{"formula": "Mn0.25Ga0.75Pd2", "sg": "Pnma", "case": "random alloy", "xc": "r²SCAN", "volume [Å³ per atom]": 14.7}